At the r²SCAN+rVV10 level, a wurtzite GaN (0001) slab model (space group P63mc, 6 cation layers, no substrate) ((2×2) surface cell, OH⁻ on the positive face and H⁺ on the negative face, 4 of each added per 35 Å²) (remark: not checked against measurements; the relaxation didn't fully converge; includes the effect of the field from its faces' net charge) shows a half the slab's total excess 2D stress along the 6.37 Å lattice vector (tensile positive) of 2.65 N/m, a half the slab's total excess 2D stress perpendicular to the 6.37 Å lattice vector (tensile positive) of 2.52 N/m and a per-face excess shear stress magnitude along the 6.37 Å cell vector of 0.01 N/m.